Computed values

formula  system  theory  remark  frozen-geometry removal energy E_rem of neutral HfCl4 [eV]
bare amorphous HfO2 plus 7.5 HCl/nm²  recoil ejection of HfCl4 from the surface, HfCl4 kicked as a unit along the outward surface normal, shared ligands included, bound by 2 Hf-Cl and 2 Cl-Hf bonds, Hf 2.09 Å below the topmost atom, 1.19 nm² supercell, T = 0 K  r²SCAN+rVV10 on r²SCAN geometries  not checked against measurements; a learned potential made the glass  5.20